First-principles data

According to r2SCAN+SOC, antimony telluride [C2/m] has a bandgap (r2SCAN, SOC included) of 0.25 eV. Experiment gives Sb2Te3 (phase not stated) a band gap of 0.3 eV (approximate value, p-type).
According to r²SCAN, CrRu2Ge [P4/mmm] has a real part of the dielectric function at 633 nm of 6.5 and an imaginary part of the dielectric function at 633 nm of 30.
At the r²SCAN level, Ga2Rh3Fe [P4/mmm] shows an absorptive part of the interband relative permittivity at 0.5 eV of 21, an absorptive part of the interband relative permittivity at 0.75 eV of 19, an absorptive part of the interband relative permittivity at 1 eV of 23, an absorptive part of the interband relative permittivity at 1.25 eV of 22, an absorptive part of the interband relative permittivity at 1.5 eV of 19 and an absorptive part of the interband relative permittivity at 2 eV of 19.
According to r²SCAN, FeTa [Pm-3m] has a mean Bader basin volume V_Bader of Ta of 14.7 Å³ and a mean Bader basin volume V_Bader of Fe of 14.1 Å³.
According to r²SCAN, MgZr2In [I4/mmm] has a wavelength of the dip in R(λ) of 580 nm and a minimum reflectance of the dip of 47 %.
According to r2SCAN+rVV10, Sc4LaTe6 [Cmcm] has a 5d-projected local density of states at the Fermi level per eV per lanthanum atom of 0.23, a 4f-projected local density of states at the Fermi level per eV per lanthanum atom of 0.099, a 3d-projected local density of states at the Fermi level per eV per scandium atom of 1.12, a 5s-projected local density of states at the Fermi level per eV per tellurium atom of 0.004 and a 5p-projected local density of states at the Fermi level per eV per tellurium atom of 0.056.
According to r2SCAN+rVV10, BiAu4Ba2Sb3 [P-4m2] has an atomic volume of 27 Å³ per atom.
According to r²SCAN, Cd2Au4Sr [I4/mmm] has a 4d-projected local density of states at the Fermi level per eV per strontium atom of 0.38, a 5d-projected local density of states at the Fermi level per eV per gold atom of 0.038 and a 4d-projected local density of states at the Fermi level per eV per cadmium atom of 0.005.
At the r²SCAN level, NbTiZr2O [P4/mmm] shows a width of the hyperbolic region of 0.00 eV and a mean imaginary dielectric constant ε₂ due to interband transitions at wavelengths of 800 to 2500 nm of 41.
At the r2SCAN+U level, Cu4Te5O12Cl4 [P4/n] shows an E above hull of 0.0 meV per atom, a density of 4.91 g cm⁻³ and a formation enthalpy with spin-orbit coupling of -1.023 eV/atom.
According to r2SCAN+rVV10, barium titanium selenide [Cc] has an E above hull of 0.0 meV per atom, an E_coh of 4.83 eV/atom and a density of 5.37 g cm⁻³.
At the HSE level, CuMn5P4O16 [P21] shows a calculated minimum direct band gap of 2.24 eV.
According to r²SCAN, CrNi5Pt6 [Immm] has an electron occupation of the 3d subshell per chromium atom of 4.9, an occupied Cr 3d band centre relative to EF of -2.40 eV, an electron occupation of the 3d subshell per nickel atom of 8.7, an occupied Ni 3d band centre relative to EF of -2.03 eV, an electron occupation of the 5d subshell per platinum atom of 9.0 and an occupied Pt 5d band centre relative to EF of -3.83 eV.
According to r²SCAN, CsMn2P2 [I4/mmm] has a Fermi-level density of states of 0.76 per eV per atom.
According to r²SCAN, ScIr5Al4 [P4/mmm] has a CIE L* of 72, a redness (a*) of 1, a b* of 3 and a CIE 1976 a,b chroma of 3.
At the r2SCAN+SOC level, Be2GeCl6 [C2/c] shows a magnitude of the valence-band spin splitting of 0.00 meV, a linear-in-k valence-band spin-splitting parameter of 0.00 eV Å, a conduction-band spin splitting of 0.00 meV and a spin-splitting coefficient αCB of 0.00 eV Å.